Calculated properties

ZrTa2TiSi2 (space group Cm, monoclinic) was studied in r2SCAN, where its average Ti-site bond length (15 nearest neighbors) equals 3.050 Å.